First-principles data

zinc-blende AlAs [F-43m], substitutional Ir impurity at the Al site (IrAl), 1 in 27
functional: AM05
remark: doubtful
net spin moment of the cell: 0.247 μB
largest spin moment on one atom: 0.089 μB